DFT results

gaseous HfCp(NH2)3, name: triamido(cyclopentadienyl)hafnium by ωB97M-V//ωB97X-D3(BJ) (remark: not checked against measurements) → vertical ionization energy 8.60 eV, adiabatic ionisation energy 7.92 eV
(110) face of bare tantalum, ordered monolayer of the phosphonic acid C10H6F17O3P (R-PO(OH)2 → RPO3H* + ½ H2, R = 1H,1H,2H,2H-perfluorodecyl), 2.61 molecules per nm², 1 per cell by rev-vdW-DF2 (remark: not checked against measurements) → ΔE<sub>rxn</sub> per molecule (vs uncoated surface + gas, negative if favourable) -3.64 eV, reaction energy per unit area relative to the uncoated surface and gas-phase molecules (negative = favorable) -9.5 eV/nm², WF of the uncoated surface 5.06 eV
amorphous indium gallium zinc oxide with an atomic ratio of In:Ga:Zn = 2:1:1, O atom (bonded to 2 In and 1 Ga; 3.78 Å from the defect) at an O vacancy (charge +2; the missing O was bonded to 2 In and 1 Ga; nearest metals In at 2.2 Å, Ga at 2.7 Å, Zn at 2.7 Å, In at 2.7 Å and Zn at 3.0 Å) by r²SCAN (remark: such values missed their lab check; a learned potential made the glass) → ¹⁷O QCC (C_Q) 6.06 MHz, asymmetry η<sub>Q</sub> of the quadrupole coupling tensor 0.41
hydrogenated amorphous silicon carbon nitride (SiCN:H) with 39 at.% H (model composition Si<sub>36</sub>N<sub>22</sub>C<sub>28</sub>H<sub>54</sub>), reaction Si-N + H2O → Si-OH + H-N of one molecule with one Si-N bond, at the bond with the lowest transition state found by r²SCAN+rVV10 (remark: barely checked against measurements; the glass is a bond-switching model; probably about 0.2 eV too low, to judge by coupled cluster on molecules) → E<sub>act</sub> with respect to the molecule's most favorable state next to the bond 0.79 eV
the gas-phase dissociation SeH(SMe) → SeH + SMe by ωB97M-V//ωB97X-D3(BJ) (remark: not checked against measurements) → bond strength (BDE, 0 K) 2.29 eV
Al3 Ni2 (P-3m1), (11-21) slab, outer planes as cut: Al/Ni/Al/Al at depths of 0.0/0.3/0.7/1.2 Å, axes: 4.0 × 4.0 × 4.9 Å by optB88-vdW//rev-vdW-DF2 (remark: not checked against measurements) → surface energy σ (at mid-range chemical potentials) 1.88 J m⁻²
aqueous-phase scission of the germanium–oxygen bond in GeCl<sub>3</sub>-OGeH<sub>3</sub> (a molecular model for GeO<sub>2</sub>) by H<sub>3</sub>PO<sub>4</sub>, 3 further explicit waters, etchant at 1 mol/L, associative path by ωB97M-V/SMD//B3LYP-D4 (remark: this method missed its lab check) → electronic energy of the entrance-channel complex relative to the separated-reactant asymptote -37.5 kJ/mol, electronic energy of the Ge–O bond-forming first transition state with respect to the separated reactants -28.1 kJ/mol, E<sub>el</sub>(INT1, adduct) − E<sub>el</sub>(separated reactants) -43.2 kJ/mol, electronic energy of the second transition state (2 hydrogen transfers) with respect to the isolated reactants -21.9 kJ/mol, electronic energy of the second reaction intermediate (adduct) measured from the reactants at infinite separation -31.7 kJ/mol, electronic energy of the germanium–oxygen bond cleavage transition state (TS3) referenced to the infinitely separated reactants -16.2 kJ/mol
SiI<sub>2</sub>–NiSi(010) adsorption system (nickel/silicon surface termination, Miller indices in the b < a < c setting) by rev-vdW-DF2 (remark: this method missed its lab check on binding energies) → harmonic Gibbs free energy of adsorption at 10 Pa and 200 °C -1.74 eV, harmonic Gibbs free energy of adsorption at 10 Pa and 300 °C -1.47 eV, harmonic Gibbs free energy of adsorption at 10 Pa and 400 °C -1.20 eV
Gd-substituted Al<sub>0.75</sub>Sc<sub>0.25</sub>N in the rocksalt structure (Gd cation-site fraction 16.7%), stress-free, one quasi-random Al28Sc12Gd8N48 cell by r²SCAN (remark: not checked against measurements) → unit-cell edge length a 4.383 Å
ScPd (Pm-3m) by HSE06 (remark: not checked against measurements) → total Fermi surface area, summed over both spins 39.1 Å⁻², average Fermi velocity 8.77 ×10⁵ m/s, N(E<sub>F</sub>) 0.509 states/(eV atom)
C on O's site in a stack of orthorhombic Hf0.5Zr0.5O2 between W(001) electrodes, in the electrode's outer plane at interface 1, at a site bonded to 2 Hf + 1 W, 7.5×10¹³ per cm² by r²SCAN (remark: one site in one model; the defect moves or rebonds away from this site; the oxide holds a little charge at the Fermi level; only its sign was checked against measurements) → electron injection barrier shift (positive = EWF increase) 0.01 eV
amorphous indium gallium zinc oxide with an atomic ratio of In:Ga:Zn = 2:2:1, In atom (bonded to 5 O at 2.06 to 2.18 Å), defect-free, quenched sample 2 by r²SCAN (remark: such values missed their lab check, which had only other elements; a learned potential made the glass; the sign means little, as η is near 1) → C_Q(¹¹⁵In) 188 MHz, asymmetry η<sub>Q</sub> of the quadrupole coupling tensor 0.90
Ru (P6<sub>3</sub>/mmc), Ag replacing Ru at the I<sub>2</sub> fault, (0001) plane, by RPBE on r²SCAN geometries (remark: not checked against measurements; the reference site may not be converged) → ΔE<sub>seg</sub> (site adjacent to the fault plane, nearest position, negative = segregation favored) -0.608 eV
amorphous indium gallium zinc oxide with an atomic ratio of In:Ga:Zn = 4:1:1, O atom (bonded to 4 In at 2.11 to 2.32 Å), defect-free, quenched sample 1 by HSE06 on r²SCAN geometries (remark: such values missed their lab check; a learned potential made the glass) → ¹⁷O QCC (C_Q) 2.71 MHz
gaseous MoF2Cl2, name: dichlorodifluoromolybdenum by CCSD(T)//ωB97X-D3(BJ) (remark: not checked against measurements) → vertical ionization energy 9.30 eV, adiabatic ionisation energy 9.06 eV, EA_v 1.52 eV, adiabatic electron affinity 2.66 eV, vertical photodetachment energy of the anion 3.71 eV
the reaction Ir(EtCp)* + H* → Ir* + EtCpH* on Ir(111), EtCpH: 1-ethylcyclopentadiene by r²SCAN+rVV10//rev-vdW-DF2 (remark: the same calculation in rev-vdW-DF2 missed its lab check; the path may rise further; only an estimate, as no saddle converged) → energy barrier measured from the isolated adsorbed reactants 1.97 eV
amorphous indium gallium zinc oxide with an atomic ratio of In:Ga:Zn = 1:3:2, O atom (bonded to 2 Ga and 1 Zn; to 1 In, 2 Ga and 1 Zn without the defect; 2.48 Å from the defect) at an O vacancy holding two H (charge 0; as two H on metals; the missing O was bonded to 2 In and 1 Ga; nearest metals In at 1.8 Å, Ga at 1.8 Å, In at 2.3 Å, Ga at 3.1 Å and Ga at 3.2 Å) by HSE06 on r²SCAN geometries (remark: such values missed their lab check; a learned potential made the glass) → ¹⁷O QCC (C_Q) 4.37 MHz
otherwise clean silicon (001)-2×1 surface with one phosphorus atom just beneath the site, reaction H* + H* → H2(g) (recombinative desorption) at the two atoms of one dimer (Si-H and Si-H), 2.36 nm² cell by rev-vdW-DF2//r²SCAN+rVV10 (remark: not checked against measurements) → net reaction energy to the desorbed, separated products 1.83 eV, surface reaction energy excluding product desorption 1.75 eV, energy required to desorb the gaseous product 0.08 eV
L21 Ni<sub>2</sub>TaGa, r2SCAN structure by HSE06 + Boltzmann transport with a constant relaxation time (remark: the same calculation in r2SCAN missed its lab check on Hall coefficients for a constant mean free path; the lattice has imaginary phonons at 295 K in one or more functionals) → ordinary Hall effect (OHE) coefficient at 295 K (weak field, negative for electrons) 1.97 ×10⁻¹⁰ m³/C
bare copper(100), reaction BuSH → SH* + C4H9* (BuSH = butanethiol), 1.01 nm² cell by RPBE//r²SCAN+rVV10 (remark: not checked against measurements) → ΔE<sub>r</sub> for forming the adsorbed products from the non-interacting reactants, with the surface annealed 0.18 eV
5-layer stack of BN in Ab Ca Bc Cb Bc stacking, sites lettered from the bottom, anions in capitals by rev-vdW-DF2 with spin-orbit coupling (remark: not checked against measurements) → ΔV (electrostatic potential averaged over atomic sites, layer 2 − layer 1, counted from the bottom) -108.2 mV, ΔV (electrostatic potential averaged over atomic sites, layer 3 − layer 2, counted from the bottom) -137.0 mV, ΔV (electrostatic potential averaged over atomic sites, layer 4 − layer 3, counted from the bottom) -3.7 mV, ΔV (electrostatic potential averaged over atomic sites, layer 5 − layer 4, counted from the bottom) -28.6 mV
β-Si3N4(0001) with 6.0 NH2 and 6.0 NH per nm², reaction N-H* + SiH3(NMe2) → N-SiH3* + HNMe2 (first ligand exchange), 1.50 nm² cell by r²SCAN+rVV10 → Si–N interatomic distance for the new bond in the product structure 1.71 Å
W_6 cluster on the bare buckled-dimer Si(100) surface in its p(2×2) cell, lowest form found, unreacted with the surface by r²SCAN+rVV10 (remark: this method missed its lab check; may include a change of the surface itself; an atom lies within the surface; a larger cell may hold a lower, longer shape; rests on an intact structure that is metastable against reacting with the surface) → detachment energy of one atom to an isolated adatom 2.15 eV
gaseous Be(OH)2, name: dihydroxoberyllium by binary-encounter-Bethe (BEB) theory on Hartree-Fock orbitals with an ωB97M-V threshold (remark: not checked against measurements) → total ionization cross section at an incident electron energy of 12 eV 0.0127 Å², total ionization cross section at an incident electron energy of 15 eV 0.441 Å², total ionization cross section at an incident electron energy of 20 eV 1.45 Å², total ionization cross section at an incident electron energy of 30 eV 3.13 Å², total ionization cross section at an incident electron energy of 50 eV 4.69 Å², total ionization cross section at an incident electron energy of 70 eV 5.21 Å²
LuI<sub>2</sub> + I⁺ + 2e⁻ channel in the electron ionization of gas-phase LuI<sub>3</sub> by r²SCAN-D4//ωB97X-D3(BJ) (remark: not checked against measurements; includes a large, rough spin-orbit shift) → reaction threshold energy from thermochemistry at 0 K 14.22 eV
BFBr⁻ formation by electron attachment to gas-phase BF<sub>2</sub>Br with loss of a neutral fluorine atom by B2GP-PLYP-D3(BJ)//ωB97X-D3(BJ) (remark: not checked against measurements) → reaction threshold energy from thermochemistry at 0 K 5.57 eV
elementary step CHCHC(CHC)CHC* + O* → CCHC(CHC)CHC* + OH* on Co(0001) by r²SCAN+rVV10//rev-vdW-DF2 (remark: not checked against measurements; its magnetic state may differ from rev-vdW-DF2's) → reaction energy at infinite separation of the adsorbed species 0.32 eV
wurtzite ZnO, tin on the zinc site paired with nitrogen on the oxygen site, charge +1, atom: N with 3 Zn at 1.96 to 1.97 Å and 1 Sn at 1.97 Å, part of the defect by r²SCAN → ground-state q<sub>Bader</sub>(N) -1.48 e
gas-phase reaction Sn(OMe)2 → Sn(OMe) + OMe by a collision-limit estimate on PBE0-D3(BJ) (remark: not checked against measurements) → log10 k<sub>∞</sub> (s⁻¹), upper bound, 200 °C -17.3, log10 k<sub>∞</sub> (s⁻¹), upper bound, 300 °C -11.1, log10 k<sub>∞</sub> (s⁻¹), upper bound, 400 °C -6.7
strontium-doped tetragonal ZrO<sub>2</sub> (space group P42/nmc) with Sr on 6.25% of its cation sites and compensating vacancies on 3.12% of its O sites, clamped to the polar phase's (111) plane at +2% biaxial strain, in its own lowest orientation, one quasi-random Zr30Sr2O62 cell by r²SCAN+rVV10 (remark: the tetragonal cell is distorted, and is tetragonal only on average) → V per cation 34.73 Å^3, average biaxial film stress σ<sub>f</sub> (compressive negative) 3.9 GPa
an isolated pair of neutral Na and K atoms, lowest electronic state found, relative to the separate atoms by scalar-relativistic Hartree-Fock (remark: not checked against measurements) → V(r = 0.4 Å) 1013.4 eV, V(r = 0.45 Å) 756.7 eV, V(r = 0.5 Å) 558.9 eV, V(r = 0.6 Å) 316.8 eV, V(r = 0.7 Å) 193.2 eV, V(r = 0.8 Å) 126.3 eV
4H-SiC (P6<sub>3</sub>mc), niobium on the silicon site, 4H polytype, quasi-cubic (k) Si site, charge +1, no free-carrier scattering, 1e20 defects/cm³ by HSE06 (partly with r²SCAN force constants) + T-matrix and Boltzmann transport (remark: the same calculation in r2SCAN missed its lab check on dopants that give free carriers; from a small supercell, whose images affect the defect strongly) → avg. phonon-defect scattering rate (ΔM only, f = 2 THz) 0.46 ns⁻¹, avg. phonon-defect scattering rate (ΔM only, f = 3 THz) 3.1 ns⁻¹, avg. phonon-defect scattering rate (ΔM only, f = 4 THz) 16 ns⁻¹, avg. phonon-defect scattering rate (ΔM only, f = 6 THz) 300 ns⁻¹, avg. phonon-defect scattering rate (ΔM only, f = 8 THz) 94 ns⁻¹, avg. phonon-defect scattering rate (ΔM only, f = 12 THz) 60 ns⁻¹